Q: What does DFT-PBEsol give for the (1 0 0) Sn2Ge3C surface (Imm2, #44) (9.7-Å-thick slab)?
A: The near-Fermi-level density of states (DOS, window half-width ≈ 0.2 eV) is 0.269 states/eV per atom.

Q: What does HISS give for NiIrScY (F-43m, #216)?
A: The near-Fermi-level density of states (DOS, window half-width ≈ 0.2 eV) is 0.415 states/eV per atom and the average electron speed at the Fermi level is 7.603 10⁵ m/s.

Task: estimate the DFT-PBEsol result for the (0 1 0) Nb7Ta2 surface (C2/m, #12) (9.3-Å-thick slab) (remark: doubtful).
Answer: near-Fermi-level density of states (DOS, window half-width ≈ 0.2 eV) 1.378 states/eV per atom

Q: What does DFT-HSE06 give for a (110) film of La2AgCu (about 8 Å thick, with Au for the outermost Ag) (remark: doubtful)?
A: The near-Fermi-level density of states (DOS, window half-width ≈ 0.2 eV) is 0.773 states/eV per atom.

Q: What does DFT-HSE06 give for the (110) surface of Pt3PdNi4 (P4mm) (3.8 Å film) (remark: doubtful: the cells may be in different spin or electronic states, so their differences needn't come from the stated change)?
A: The near-Fermi-level density of states (DOS, window half-width ≈ 0.2 eV) is 0.364 states/eV per atom, the spin polarisation near the Fermi level is -14.68 % and the largest single-site spin moment (m_max) is 1.423 μ_B.

Task: estimate the SOGGA result for the (100) surface of LaYBi (I4/mmm) (8.9 Å film).
Answer: near-Fermi-level density of states (DOS, window half-width ≈ 0.2 eV) 1.330 states/eV per atom

Task: estimate the DFT-PBEsol result for the (1 1 0) Fe4MnV5 surface (P4/mmm, #123) (6.0-Å-thick slab).
Answer: near-Fermi-level density of states (DOS, window half-width ≈ 0.2 eV) 0.892 states/eV per atom, spin polarisation near the Fermi level -1.48 % and largest single-site spin moment (m_max) 0.067 μ_B

Q: What does DFT-r2SCAN give for Au3Pt (P-6m2, #187)?
A: The near-Fermi-level density of states (DOS, window half-width ≈ 0.2 eV) is 0.352 states/eV per atom and the average electron speed at the Fermi level is 9.804 10⁵ m/s.

Task: estimate the r2SCAN+rVV10 result for the (0 0 1) Mo8WNb2 surface (C2/m, #12) (20.4-Å-thick slab).
Answer: near-Fermi-level density of states (DOS, window half-width ≈ 0.2 eV) 0.658 states/eV per atom

Task: estimate the HISS result for the (0 0 1) NbTi2 surface (I4/mmm, #139) (8.7-Å-thick slab).
Answer: near-Fermi-level density of states (DOS, window half-width ≈ 0.2 eV) 0.941 states/eV per atom

Q: What does DFT-r2SCAN give for the (100) surface of Y3Ni2Si2 (Immm) (10.0 Å film)?
A: The near-Fermi-level density of states (DOS, window half-width ≈ 0.2 eV) is 0.797 states/eV per atom.

Task: estimate the DFT-HSE06 result for the (1 0 0) Al2Ga2Mg surface (I4/mmm, #139) (6.2-Å-thick slab).
Answer: near-Fermi-level density of states (DOS, window half-width ≈ 0.2 eV) 0.314 states/eV per atom

Q: What does vdW-DF3-opt1 give for L12 TaRh3 (Pm-3m)?
A: The near-Fermi-level density of states (DOS, window half-width ≈ 0.2 eV) is 0.535 states/eV per atom and the average electron speed at the Fermi level is 5.309 10⁵ m/s.

Q: What does DFT-r2SCAN give for the (0 0 1) In2Hf surface (I41/amd, #141) (20.1-Å-thick slab)?
A: The near-Fermi-level density of states (DOS, window half-width ≈ 0.2 eV) is 0.341 states/eV per atom.

Q: What does DFT-r2SCAN give for the (0001) Ru3Ta surface (P63/mmc, #194) (6.5-Å-thick slab)?
A: The near-Fermi-level density of states (DOS, window half-width ≈ 0.2 eV) is 1.096 states/eV per atom.

Task: estimate the SCAN+rVV10 result for CuNiCo (P4/nmm, #129).
Answer: near-Fermi-level density of states (DOS, window half-width ≈ 0.2 eV) 0.656 states/eV per atom, spin polarisation near the Fermi level -56.58 % and largest single-site spin moment (m_max) 1.905 μ_B